Task: estimate the rVV10 result for C7H5N3O6 [P-1] (remark: doubtful: the cell isn't fully relaxed).
Answer: formation energy per atom -0.16 eV atom⁻¹

Task: estimate the hybrid DFT (HSE06) result for TiPtAl [P6₃/mmc] (remark: doubtful: it includes the strain energy of another functional's geometry).
Answer: formation energy per atom -1.04 eV atom⁻¹